r2SCAN+rVV10 run on RbAu [Fm-3m] finished: formation energy = -0.15 eV/atom
r2SCAN+rVV10 run on NaAlSiSe4 [I222] finished: formation energy = -0.93 eV/atom
r2SCAN+rVV10 run on CrWHS4 [P3m1] finished: formation energy = -0.70 eV/atom
r2SCAN meta-GGA run on Na3AlF6 [R3] finished: formation energy = -3.39 eV/atom; vs expt.: Na3AlF6 (cryolite, P21/c): formation enthalpy = -3309.5 kJ/mol (298 K)
r2SCAN+rVV10 run on TaMoSe4 [Pm] finished: formation energy = -0.83 eV/atom
r2SCAN meta-GGA run on CaMgPH [P4/nmm] finished: formation energy = -0.90 eV/atom
r2SCAN meta-GGA run on Y2Ru2In [P4/mbm] finished: formation energy = -0.40 eV/atom
r2SCAN meta-GGA run on Ca2HgAl [P4/mmm] finished: formation energy = -0.40 eV/atom
r2SCAN meta-GGA run on NaYGa4 [P-6m2] finished: formation energy = -0.49 eV/atom
r2SCAN meta-GGA run on SrPt4Si4 [I422] finished: formation energy = -0.73 eV/atom
r2SCAN meta-GGA run on Na2LiGaF6 [R3] finished: formation energy = -3.04 eV/atom
DFT (PBEsol) run on PaH2 [Fm-3m] finished: formation energy = -0.23 eV/atom
r2SCAN meta-GGA run on La3Si2 [Cmmm] finished: formation energy = -0.60 eV/atom
r2SCAN+rVV10 run on NaBaBi [P63/mmc] finished: formation energy = -0.93 eV/atom
r2SCAN+rVV10 run on Na4H3 [R-3m] finished: formation energy = -0.22 eV/atom
r2SCAN+rVV10 run on Tl2BaSe2 [R-3m] finished: formation energy = -1.21 eV/atom